1. a-InGaZnO4 cooled at a rate of 3 × 10¹² K/s, O atom (neighbours Ga at 1.86 Å (which has 4 O), Zn at 1.98 Å (5 O), Ga at 2.09 Å (6 O), In at 2.39 Å (3 O); 3.49 Å from the defect) at an O vacancy (charge 0; the missing O was bonded to 1 In, 1 Ga and 2 Zn; nearest metals In at 1.5 Å, Ga at 1.8 Å, Zn at 2.2 Å, Zn at 2.7 Å and Ga at 3.5 Å), 1 eV broadening, energy scale calibrated to ZnO's measured peak: r2SCAN with half a core hole (remark: such values missed their lab check; a learned potential made the glass; includes a lasting rearrangement of the glass) oxygen K-edge XAS onset (0.25 Mb cross-section threshold) 532.38 eV, spectral centroid Ec of the oxygen K-edge absorption in the range 528 to 548 eV 538.81 eV, energy position of peak 1 of 2 in the O K-edge X-ray absorption near-edge structure 535.5 eV, O K-edge absorption peak energy (2nd of 2 peaks) 539.3 eV